crystal & space group & theory & states at the Fermi level [per eV per atom] \\
\hline
Li3La2AlSn4 & P-4m2 & DFT (r2SCAN) & 0.091 \\